1. W(110) on HfO2(101) (tetragonal zirconia structure): r2SCAN+rVV10 metal–substrate distance 1.63 Å
2. Ru(0001) on ZnGa2O4(001) (spinel structure): r2SCAN+rVV10 metal–substrate distance 1.84 Å
3. Pt3Sn(111)/GeO2(101) (rutile structure) interface: r2SCAN+rVV10 metal–substrate distance 1.93 Å
4. RuAl(110)/SrHfO3(001) (orthorhombic perovskite type) interface: r2SCAN+rVV10 metal–substrate distance 1.82 Å
5. CuPd(110)/Al2O3(100) (β-gallia structure) interface: r2SCAN+rVV10 metal–substrate distance 2.40 Å
6. CuPd(110)/LiCl(110) (rock salt type) interface: r2SCAN+rVV10 metal–substrate distance 2.48 Å
7. Au(111)/SnO2(100) (rutile type) interface: r2SCAN+rVV10 metal–substrate distance 2.07 Å
8. Tl(0001)/SnO2(101) (rutile type) interface: r2SCAN+rVV10 metal–substrate distance 2.00 Å